DFT results

Task: estimate the DFT-PBEsol result for interfacial diffusion of W at the Ru(0001)/TiN(111) coincidence interface with Ti-terminated TiN (16:13 coincidence cell, rotation angle 13.9°, TiN strained by 0.3% and 0.3%) (remark: the same calculation in r2SCAN missed its lab check; an idealized interface).
Answer: energy of the substitutional W above the most stable state of W there 0.00 eV and energy of the pair of substitutional W and a vacancy on Ru sites above the most stable state of W there 1.82 eV